Simulation summary

transition-state theory on r2SCAN+rVV10 gives one Ar atom in a-GeO$_{2}$ (at one cell's bottleneck, in a ring of 7 Ge and 7 O atoms, centred 2.36 Å from the nearest atom of the undisturbed glass, closest contact Ar to O 2.77 Å) (remark: not checked against measurements; a learned potential made the glass; uncertain by an order of magnitude or more; a real film may be far more permeable) a log10(P in mol/m/s/Pa) for the given cell, dilute-gas regime, 25 °C of -23.7, a log10(P in mol/m/s/Pa) for the given cell, dilute-gas regime, 200 °C of -20.1 and a log10(P in mol/m/s/Pa) for the given cell, dilute-gas regime, 400 °C of -18.3.

transition-state theory on rev-vdW-DF2 on r2SCAN+rVV10 geometries predicts that one H2O molecule in a-MgSiO$_{3}$ (remark: not checked against measurements; a learned potential made the glass; for the intact gas, which may also react with the glass; uncertain by an order of magnitude or more; a real film may be far more permeable; in some cells a lower path may be missing, or one of the path's saddles is unconfirmed, so the barrier may be too low, or the gas reacts beyond the saddle, or the top is approximate, as no saddle converged) has a log10 permeability in mol/(m s Pa) at 200 °C (dilute-gas limit, median of 5 cells) of -32.0, a log10 permeability in mol/(m s Pa) at 400 °C (dilute-gas limit, median of 5 cells) of -27.1 and a log10 permeability in mol/(m s Pa) at 900 °C (dilute-gas limit, median of 5 cells) of -22.1.

transition-state theory on r2SCAN+rVV10 gives one HCl molecule in a-GeS$_{2}$ (one amorphous cell, at the diffusion path's bottleneck, nearest atom 2.34 Å from its center in the gas-free matrix, minimum penetrant–matrix distance H–S 2.69 Å) (remark: not checked against measurements; a learned potential made the glass; may hold only below about 10^4 Pa; for the intact gas, which may also react with the glass; the top is approximate, as no saddle converged; uncertain by an order of magnitude or more; a real film may be far more permeable) a log10(P in mol/m/s/Pa) for the given cell, dilute-gas regime, 25 °C of -22.3.

transition-state theory on r2SCAN+rVV10 predicts that one N2 molecule in a-TiO$_{2}$ (at one cell's bottleneck, in a ring of 6 Ti and 6 O atoms, centred 1.52 Å from the nearest atom of the undisturbed glass, closest contact N to Ti 2.09 Å) (remark: not checked against measurements; a learned potential made the glass; bonds of the glass change; one of the path's saddles is unconfirmed, so the barrier may be too low; a lower path may be missing; uncertain by an order of magnitude or more; a real film may be far more permeable) has a log10(P in mol/m/s/Pa) for the given cell, dilute-gas regime, 25 °C of -84.0, a log10(P in mol/m/s/Pa) for the given cell, dilute-gas regime, 200 °C of -58.9 and a log10(P in mol/m/s/Pa) for the given cell, dilute-gas regime, 400 °C of -46.1.